Q: What does DFT-r2SCAN give for Cs2RbKClF3 in Pm?
A: The mean F–neighbor distance (6 nearest neighbors) is 2.976 Å and the mean Cl–neighbor distance (6 nearest neighbors) is 3.206 Å.